First-principles data

MS2 gives a free-standing 2D crystal of TaMo2S4TeSe (remark: doubtful) a work function φ of 5.21 eV.
SevenNet-0 (machine-learned potential) gives Ca2TiTaO6 (P4/mmm) (remark: without LO-TO splitting) a highest phonon wavenumber at q = 0 (without LO–TO splitting) of 633 1/cm.
PBE+D3(BJ) gives trigonal In4Te2SeS (P3m1) (uniaxial strain ∥ [11-20]: -0.5%) a lattice parameter a of 4.144 Å, a c-axis lattice parameter of 16.75 Å, a crystallographic density D_x of 5.522 g/cc, a mean nearest-neighbour distance of 2.713 Å, a min. Te–1NN distance of 2.808 Å and a longest center-to-vertex distance in the Te coordination polyhedron of 2.812 Å.
When unstrained GaP (F-43m) is measured, the bulk modulus is 89.3 GPa. GFN1-xTB (tight binding) predicts that wurtzite gallium monophosphide (P6_3mc) (lattice fixed to that of AlP) has a K_0 of 84 GPa.